* wurtzite AlN with 12.5% Ca and 12.5% Si on the cation sublattice, stress-free, one quasi-random Al36Ca6Si6N48 cell, single domain: r²SCAN+rVV10 (remark: this method missed its lab check) piezoelectric coefficient d33 6.2 pm/V, piezoelectric coefficient d31 -2.6 pm/V, piezoelectric coefficient d15 -3.7 pm/V, film piezoelectric modulus d33,f under substrate clamping, along c 4.45 pm/V
* Pca21-phase Hf0.5Zr0.5O2 with yttrium on 6.25% of its cation sites, 1.56% of its O sites vacant to compensate and a further 1.56% vacant without compensation, stress-free, one quasi-random Hf15Zr15Y2O62 cell, single domain, axis 1 the long one and 3 along the polarization as counted from fluorite: DFT (PBEsol) (remark: not checked against measurements) piezoelectric coefficient d33 -2.9 pm/V, piezoelectric coefficient d31 -1.4 pm/V, piezoelectric coefficient d32 -2.6 pm/V, piezoelectric coefficient d15 -2.7 pm/V, piezoelectric coefficient d24 7.8 pm/V, film piezoelectric modulus d33,f under substrate clamping, along c -4.24 pm/V
* wurtzite AlN with In on 8.33% of the cation sites and Lu on 8.33% of the cation sites, stress-free, one quasi-random Al40In4Lu4N48 cell, single domain: DFT (LDA) (remark: the same calculation in r2SCAN+rVV10 missed its lab check) piezoelectric coefficient d33 7.6 pm/V, piezoelectric coefficient d31 -3.2 pm/V, piezoelectric coefficient d15 -3.8 pm/V, film piezoelectric modulus d33,f under substrate clamping, along c 5.23 pm/V
* wurtzite AlN with Gd on 8.33% of the cation sites, stress-free, one quasi-random Al44Gd4N48 cell, single domain: DFT (r2SCAN) (remark: the same calculation in r2SCAN+rVV10 missed its lab check) piezoelectric coefficient d33 6.5 pm/V, piezoelectric coefficient d31 -2.7 pm/V, piezoelectric coefficient d15 -3.1 pm/V, film piezoelectric modulus d33,f under substrate clamping, along c 4.68 pm/V
* B-doped wurtzite GaN with B on 2.08% of cation sites, stress-free, one quasi-random Ga47BN48 cell, single domain: DFT (LDA) (remark: the same calculation in r2SCAN+rVV10 missed its lab check) piezoelectric coefficient d33 2.6 pm/V, piezoelectric coefficient d31 -1.4 pm/V, piezoelectric coefficient d15 -3.2 pm/V, film piezoelectric modulus d33,f under substrate clamping, along c 1.92 pm/V
* wurtzite GaN with Er on 8.33% of the cation sites, stress-free, one quasi-random Ga44Er4N48 cell, single domain: DFT (r2SCAN) (remark: the same calculation in r2SCAN+rVV10 missed its lab check) piezoelectric coefficient d33 4.3 pm/V, piezoelectric coefficient d31 -2.0 pm/V, piezoelectric coefficient d15 -3.2 pm/V, film piezoelectric modulus d33,f under substrate clamping, along c 3.03 pm/V
* Pca2₁ Hf0.5Zr0.5O2 with 6.25% Ba on cation sites, compensated by vacancies on 3.12% of O sites, stress-free, one quasi-random Hf15Zr15Ba2O62 cell, single domain, axis 1 the long one and 3 along the polarization as counted from fluorite: r²SCAN+rVV10 (remark: not checked against measurements) piezoelectric coefficient d33 -2.8 pm/V, piezoelectric coefficient d31 -1.9 pm/V, piezoelectric coefficient d32 -4.6 pm/V, piezoelectric coefficient d15 -3.8 pm/V, piezoelectric coefficient d24 5.6 pm/V, film piezoelectric modulus d33,f under substrate clamping, along c -4.81 pm/V
* La-doped wurtzite Ga0.75Sc0.25N with La on 4.17% of cation sites, stress-free, one quasi-random Ga34Sc12La2N48 cell, single domain: DFT (r2SCAN) (remark: the same calculation in r2SCAN+rVV10 missed its lab check) piezoelectric coefficient d33 9.9 pm/V, piezoelectric coefficient d31 -4.0 pm/V, piezoelectric coefficient d15 -4.2 pm/V, film piezoelectric modulus d33,f under substrate clamping, along c 6.23 pm/V
* wurtzite Al0.75Sc0.25N with substitutional Ca on 6.25% of cations, charge-compensated by N vacancies on 2.08% of the N sublattice, stress-free, one quasi-random Al33Sc12Ca3N47 cell, single domain: DFT (PBEsol) (remark: the same calculation in r2SCAN+rVV10 missed its lab check) piezoelectric coefficient d33 24.6 pm/V, piezoelectric coefficient d31 -8.8 pm/V, piezoelectric coefficient d15 -3.9 pm/V, film piezoelectric modulus d33,f under substrate clamping, along c 14.12 pm/V
* Ca- and Ta-codoped o-ZrO2 (Pca2₁), Ca at 3.12% and Ta at 6.25% of the cation sublattice, stress-free, one quasi-random Zr29Ta2CaO64 cell, single domain, axis 1 the long one and 3 along the polarization as counted from fluorite: DFT (LDA) (remark: not checked against measurements) piezoelectric coefficient d33 -3.4 pm/V, piezoelectric coefficient d31 -0.9 pm/V, piezoelectric coefficient d32 -2.8 pm/V, piezoelectric coefficient d15 -1.8 pm/V, piezoelectric coefficient d24 9.3 pm/V, film piezoelectric modulus d33,f under substrate clamping, along c -4.72 pm/V
* wurtzite GaN with 4.17% Sr and 4.17% Si on the cation sublattice, stress-free, one quasi-random Ga44Sr2Si2N48 cell, single domain: DFT (PBEsol) (remark: the same calculation in r2SCAN+rVV10 missed its lab check) piezoelectric coefficient d33 2.9 pm/V, piezoelectric coefficient d31 -1.5 pm/V, piezoelectric coefficient d15 -3.8 pm/V, film piezoelectric modulus d33,f under substrate clamping, along c 2.09 pm/V
* hexagonal wurtzite ZnO with 4.17% oxygen deficiency in the form of uncompensated vacancies, stress-free, Zn48O46 cell, single domain: DFT (PBEsol) (remark: not checked against measurements; may be wrong, to judge by measurements) piezoelectric coefficient d33 11.0 pm/V, piezoelectric coefficient d31 -5.2 pm/V, piezoelectric coefficient d15 -11.3 pm/V, film piezoelectric modulus d33,f under substrate clamping, along c 5.92 pm/V
* wurtzite AlN with 4.17% Zn and 2.08% V on the cation sublattice, stress-free, one quasi-random Al45Zn2VN48 cell, single domain: hybrid DFT (HSE06) (remark: the same calculation in r2SCAN+rVV10 missed its lab check) piezoelectric coefficient d33 5.5 pm/V, piezoelectric coefficient d31 -2.2 pm/V, piezoelectric coefficient d15 -2.5 pm/V, film piezoelectric modulus d33,f under substrate clamping, along c 4.12 pm/V
* Lu- and Ta-codoped o-Hf0.5Zr0.5O2 (Pca2₁), Lu at 6.25% and Ta at 6.25% of the cation sublattice, stress-free, one quasi-random Hf14Zr14Lu2Ta2O64 cell, single domain, axis 1 the long one and 3 along the polarization as counted from fluorite: DFT (PBEsol) (remark: not checked against measurements) piezoelectric coefficient d33 -2.2 pm/V, piezoelectric coefficient d31 -2.8 pm/V, piezoelectric coefficient d32 -2.2 pm/V, piezoelectric coefficient d15 -2.8 pm/V, piezoelectric coefficient d24 8.7 pm/V, film piezoelectric modulus d33,f under substrate clamping, along c -3.83 pm/V
* wurtzite AlN with Zn on 12.5% of the cation sites and Mo on 4.17% of the cation sites, stress-free, one quasi-random Al40Zn6Mo2N48 cell, single domain: DFT (PBEsol) (remark: the same calculation in r2SCAN+rVV10 missed its lab check; the gap is narrow, which makes responses unsure) piezoelectric coefficient d33 7.9 pm/V, piezoelectric coefficient d31 -3.1 pm/V, piezoelectric coefficient d15 -3.2 pm/V, film piezoelectric modulus d33,f under substrate clamping, along c 5.63 pm/V
* wurtzite AlN with Ga on 16.7% of the cation sites and Y on 16.7% of the cation sites, stress-free, one quasi-random Al32Ga8Y8N48 cell, single domain: DFT (LDA) (remark: the same calculation in r2SCAN+rVV10 missed its lab check) piezoelectric coefficient d33 10.0 pm/V, piezoelectric coefficient d31 -4.3 pm/V, piezoelectric coefficient d15 -4.9 pm/V, film piezoelectric modulus d33,f under substrate clamping, along c 6.40 pm/V